First-principles data

At the HSE06 (partly with r2SCAN force constants) + T-matrix and Boltzmann transport level, interstitial W in cubic BAs (F-43m) (neutral, 1e20 defects/cm³) (remark: the same calculation in r2SCAN missed its lab check; from a small supercell, whose images affect the defect strongly) shows a lattice thermal conductivity at 300 K (with only the defect's force-constant change, as if it had no mass) of 93.9 W/(m K).